Task: estimate the DFT (PBEsol) result for Lu₂YBiO₆ (space group #146).
Answer: formation energy -2.99 eV per atom

Task: estimate the vdW-DF-C09 result for ordered Al₀.₆₂₅In₀.₃₇₅ (space group #38).
Answer: formation energy 0.16 eV per atom

Q: What does DFT (PBEsol) give for ZnPbAs₂ (space group #160)?
A: The formation energy is 0.03 eV per atom.

Q: What does r2SCAN meta-GGA give for Cu₂GaBS₄ (space group #82)?
A: The formation energy is -0.59 eV per atom.

Q: What does r2SCAN meta-GGA give for ordered Cs₀.₅K₀.₅Br₀.₅I₀.₅ (space group #160)?
A: The formation energy is -1.96 eV per atom.

Q: What does vdW-DF2 give for Ba₂CuO₂F₂ (space group #139)?
A: The formation energy is -2.94 eV per atom.

Q: What does DFT (PBEsol) give for W₂TiB₂ (space group #127)?
A: The formation energy is -0.62 eV per atom.

Experiment gives Sr2SiO4 (phase not stated) a formation enthalpy of -549.99 kcal/mol (298 K).
Q: What does rMS-RPBEl give for Sr2SiO4 (space group I4/mmm)?
A: The formation energy is -2.65 eV per atom.

Q: What does r2SCAN meta-GGA give for CaGaGeH (space group #156)?
A: The formation energy is -0.53 eV per atom.

Task: estimate the SevenNet-l3i5 (machine-learned potential) result for CuAlSnS₄ (space group #82).
Answer: formation energy -0.62 eV per atom

Q: What does TM give for TiGe (space group #194)?
A: The formation energy is -0.49 eV per atom.

Q: What does DFT (PBEsol) give for Zn3Ga (space group I4/mmm)?
A: The formation energy is 0.04 eV per atom.